When LaYIrZn (F-43m) is calculated with r2SCAN meta-GGA, the optical dielectric constant (real part, 633 nm) is 1.4 and the optical dielectric constant (imaginary part, 633 nm) is 9.8.

When CaPtAg (Imma) is calculated with r2SCAN meta-GGA, the optical dielectric constant (real part, 633 nm) is -6.7 and the optical dielectric constant (imaginary part, 633 nm) is 13.

We ran r2SCAN meta-GGA on SrPdIn2Si (I4mm) and found that its optical dielectric constant (real part, 633 nm) is 8.8 and its optical dielectric constant (imaginary part, 633 nm) is 25.

When CaY4Se5 (R-3m) is calculated with r2SCAN meta-GGA, the optical dielectric constant (real part, 633 nm) is -4.2 and the optical dielectric constant (imaginary part, 633 nm) is 2.1.

When inverse Heusler Fe2CoAl is calculated with r2SCAN meta-GGA, the optical dielectric constant (real part, 633 nm) is -2.8 and the optical dielectric constant (imaginary part, 633 nm) is 21.

We ran r2SCAN meta-GGA on Hf2IrIn (P4/mmm) and found that its optical dielectric constant (real part, 633 nm) is 6.0 and its optical dielectric constant (imaginary part, 633 nm) is 19.

We ran r2SCAN meta-GGA on Fe3Co4 (R-3m) and found that its optical dielectric constant (real part, 633 nm) is -4.2 and its optical dielectric constant (imaginary part, 633 nm) is 18.

When LaRh2IrB (P4/mmm) is calculated with r2SCAN meta-GGA, the optical dielectric constant (real part, 633 nm) is 8.1 and the optical dielectric constant (imaginary part, 633 nm) is 22.

We ran r²SCAN+U on BiPuO4 (I4_1/amd) and found that its optical dielectric constant (real part, 633 nm) is 3.7 and its optical dielectric constant (imaginary part, 633 nm) is 2.2.

We ran r2SCAN meta-GGA on La2TiPt3Ge4 (P-4m2) and found that its optical dielectric constant (real part, 633 nm) is -0.47 and its optical dielectric constant (imaginary part, 633 nm) is 20.

When Na2CuAuTe2 (P-6m2) is calculated with r²SCAN+rVV10, the optical dielectric constant (real part, 633 nm) is 8.1 and the optical dielectric constant (imaginary part, 633 nm) is 3.3.

We ran r2SCAN meta-GGA on SrMgRu2Ge2 (P4mm) and found that its optical dielectric constant (real part, 633 nm) is 5.8 and its optical dielectric constant (imaginary part, 633 nm) is 13.